crystal; space group; case; method; remark; result
Nb2O8TaV; Imm2; (010) surface plane, 3.4 Å thick film; DFT (PBEsol); not the ground state; net magnetization 0.16 Bohr magnetons per atom
Hf2ScZr4; R-3m; -; PET-OMAD-S (machine-learned potential); -; "shear modulus (VRH average) 30.78 GPa; aggregate Young's modulus Y (VRH) 82.17 GPa; c11 123.2 GPa; c12 63.53 GPa; c13 56.17 GPa; c33 148.3 GPa"
F6GeK2Mn; R-3; -; DFT (PBEsol); without LO-TO splitting; highest optical phonon frequency at Γ 433 cm-1
Co2FeNi; P3m1; -; SOGGA; -; "D(E) averaged from about 0.4 eV below to about 0.4 eV above EF 1.078 states/eV per atom; degree of spin polarisation around EF -51.53 %; largest local magnetic moment (spin contribution) 2.470 Bohr magnetons"
Mg2IrZn2; C2/c; -; r²SCAN+D3(BJ); -; V/N 15.2 Å3/atom
Ga5In3Se8; P3m1; -; r²SCAN+D3(BJ); -; "a-axis length 3.848 Å; lattice parameter c 32.86 Å"
Ba2MnO6U; Fm-3m; Ta_U center, 1-in-4 replacement; DFT (PBEsol); -; "calculated width of the largest electronic gap close to EF 0.761 eV; calculated E_gap (HOMO-LUMO) 0.000 eV"
beta-BFe; Pnma; (001) surface plane, 7.9 Å thick film; DFT-LDA; -; net magnetization 0.79 Bohr magnetons per atom